LDA predicts that Mg8PbSi3 (#221) has an energy of mixing ΔE_mix (reference states: Mg2Pb and Mg2Si, both in space group Fm-3m) of 16.97 meV per atom.